DFT results

interstitial Cr impurity in hydrogenated silicon carbonitride dielectric (amorphous SiCN:H, [H] = 39 at.%), charge +1, mean over cells' lowest sites by DFT-r2SCAN (remark: this method missed its lab check; the glass is a bond-switching model) => shortest Cr–X distance (X = any atom) 2.18 angstrom